r²SCAN with HSE06 band edges predicts that substitutional Mo on the Si site (Mo_Si) in sinoite (Si₂ON₂) has a maximum stable charge state of 2 e and a minimum stable charge q_min of -3 e.
r²SCAN+rVV10 with HSE06 band edges gives substitutional Zr on the Mo site (Zr_Mo) in 2H-MoSe₂ (remark: a lower state may be missing) a maximum stable charge state of 0.00 e.
r²SCAN with HSE06 band edges predicts that an interstitial Cu atom (Cuᵢ) in rhombohedral Pb₂ZrTiO₆ (R3m, #160) (remark: a lower state may be missing; a further charge may be stable) has a maximum stable charge state of 3 e.
HSE06 gives an interstitial Ru atom (Ruᵢ) in α-quartz GeO₂ (P3₁21, #152) (remark: a lower state may be missing; a further charge may be stable; a charge may not be stable; the carriers may be the host's own; this method missed its lab check) a maximum stable charge state of 4 e.
r²SCAN with HSE06 band edges predicts that interstitial Cu in monoclinic ZrO2 (P21/c) (remark: a further charge may be stable; a lower state may be missing) has a maximum stable charge state of 3 e and a minimum stable charge q_min of -1 e.
DD-RSH-CAM gives an interstitial C atom (Cᵢ) in molybdenite (MoS₂) (P6₃/mmc, #194) (remark: a lower state may be missing; this method missed its lab check) a maximum stable charge state of 0.00 e and a minimum stable charge q_min of -2 e.
HSE06 predicts that Ga on a lattice site (Ga_Ge) in Ge-I (remark: this method missed its lab check) has a maximum stable charge state of 0.00 e and a minimum stable charge q_min of -1 e.
r²SCAN with HSE06 band edges gives Mg on Al's site in wurtzite AlN (P63mc) (remark: a further charge may be stable; this method missed its lab check) a maximum stable charge state of 0.00 e and a minimum stable charge q_min of -1 e.
r²SCAN with HSE06 band edges gives an interstitial Cr atom (Crᵢ) in cubic CeO₂ (remark: a lower state may be missing; a charge may not be stable; a further charge may be stable) a maximum stable charge state of 6 e.
HSE06 gives interstitial C in rhombohedral BaTiO3 (R3m) (remark: a lower state may be missing; a further charge may be stable; this method missed its lab check) a maximum stable charge state of 4 e and a minimum stable charge q_min of -2 e.
r²SCAN with HSE06 band edges predicts that substitutional Mn on the Ge site (Mn_Ge) in tetragonal GeSi₃ (P4̄m2, #115) (an ordered alloy) (remark: this method missed its lab check) has a maximum stable charge state of 1 e and a minimum stable charge q_min of -1 e.
r²SCAN with HSE06 band edges gives Ge on W's site in WO3 (P21/c) (remark: a further charge may be stable) a maximum stable charge state of 3 e and a minimum stable charge q_min of -2 e.
r²SCAN with HSE06 band edges predicts that Sn on Ga's site in CuAu-ordered GaAlAs2 (P-4m2) (an ordered alloy) (remark: a further charge may be stable; this method missed its lab check) has a maximum stable charge state of 1 e and a minimum stable charge q_min of 0.00 e.
HSE06 predicts that an interstitial H atom (Hᵢ) in monoclinic As₂Se₃ (C2/m, #12) (remark: a lower state may be missing; this method missed its lab check) has a maximum stable charge state of 1 e and a minimum stable charge q_min of -1 e.
r²SCAN with HSE06 band edges predicts that interstitial N in diamond cubic Si (Fd-3m) (remark: a lower state may be missing) has a maximum stable charge state of 1 e and a minimum stable charge q_min of -1 e.
r²SCAN with HSE06 band edges predicts that an interstitial Co atom (Coᵢ) in zinc blende GaAs (remark: a lower state may be missing; a further charge may be stable) has a maximum stable charge state of 1 e and a minimum stable charge q_min of 0.00 e.
DD-RSH-CAM gives substitutional Sn on the As site (Sn_As) in cubic In₃AlAs₄ (P4̄3m, #215) (an ordered alloy) (remark: this method missed its lab check) a maximum stable charge state of 1 e and a minimum stable charge q_min of -1 e.
HSE06 predicts that Er on Zn's site in wurtzite ZnO (P63mc) (remark: a further charge may be stable; this method missed its lab check) has a maximum stable charge state of 1 e and a minimum stable charge q_min of 0.00 e.
r²SCAN with HSE06 band edges predicts that interstitial Na in beta-Si3N4 (P63/m) (remark: a lower state may be missing; a further charge may be stable) has a maximum stable charge state of 1 e and a minimum stable charge q_min of 0.00 e.
DD-RSH-CAM predicts that substitutional F on the P site (F_P) in zinc blende InP (remark: a lower state may be missing) has a maximum stable charge state of 2 e.
r²SCAN with HSE06 band edges predicts that substitutional W on the B site (W_B) in cubic BN (F4̄3m, #216) (remark: a charge may not be stable) has a maximum stable charge state of 3 e and a minimum stable charge q_min of -1 e.
r²SCAN with HSE06 band edges predicts that Ru on Li's site in ferroelectric LiTaO3 (R3c) (remark: a further charge may be stable; the carriers may be the host's own; a charge may not be stable) has a maximum stable charge state of 5 e.
r²SCAN with HSE06 band edges gives interstitial Cu in 4H-SiC (P63mc) (remark: a lower state may be missing) a maximum stable charge state of 1 e and a minimum stable charge q_min of 0.00 e.
r²SCAN with HSE06 band edges gives substitutional Sr on the Ga site (Sr_Ga) in monoclinic Ga₂O₃ (on the 4i site with 6 O neighbours at a mean 2.00 Å) (remark: a further charge may be stable; this method missed its lab check) a maximum stable charge state of 0.00 e and a minimum stable charge q_min of -1 e.
r²SCAN with HSE06 band edges gives substitutional W on the Te site (W_Te) in paratellurite (TeO₂) (remark: a further charge may be stable) a maximum stable charge state of 2 e and a minimum stable charge q_min of 0.00 e.
DD-RSH-CAM gives substitutional Sn on the In site (Sn_In) in wurtzite InN (P6₃mc, #186) (remark: a further charge may be stable; this method missed its lab check) a maximum stable charge state of 1 e and a minimum stable charge q_min of 0.00 e.
HSE06 predicts that Ti on Y's site in cubic Y2O3 (Ia-3) (on the 8a site with 6 O neighbours at a mean 2.28 Å) (remark: a further charge may be stable; this method missed its lab check) has a maximum stable charge state of 1 e.
DD-RSH-CAM gives O on Sb's site in AlSb (F-43m) (remark: a further charge may be stable; this method missed its lab check) a maximum stable charge state of 1 e.
DD-RSH-CAM gives Nb on In's site in ZnInGaO4 (R3m) (remark: a further charge may be stable) a maximum stable charge state of 2 e and a minimum stable charge q_min of 0.00 e.
DD-RSH-CAM predicts that substitutional Ni on the Sc site (Ni_Sc) in monoclinic ScAl₇N₈ (Cm, #8) (an ordered alloy) (remark: this method missed its lab check) has a maximum stable charge state of 1 e and a minimum stable charge q_min of -1 e.
DD-RSH-CAM gives an interstitial Mg atom (Mgᵢ) in cubic perovskite SrTiO₃ (remark: a lower state may be missing; a further charge may be stable; this method missed its lab check) a maximum stable charge state of 2 e and a minimum stable charge q_min of 0.00 e.
DD-RSH-CAM predicts that Hf on Al's site in MgAl2O4 spinel (Fd-3m) (remark: a lower state may be missing; a further charge may be stable; this method missed its lab check) has a maximum stable charge state of 1 e.